Computed values

We ran r2SCAN meta-GGA on Y5Cu2In [I4/mcm] and found that its intraband plasma frequency is 2.17 eV, its RMS Fermi velocity is 2.08 ×10⁵ m/s, its bulk resistivity × electron mean free path is 23.8 ×10⁻¹⁶ Ω m², its minimum plasma frequency is 2.16 eV, its maximum plasma energy ħω_p is 2.18 eV and its resistivity–mean free path product along the best axis is 23.8 ×10⁻¹⁶ Ω m².